Simulation summary

ScAlCl<sub>6</sub> [R3, rhombohedral] by DFT-LDA (remark: doubtful: it includes the strain energy of another functional's geometry) → mixing energy relative to ScCl<sub>3</sub> and AlCl<sub>3</sub> in the R-3 structure 10.96 meV per atom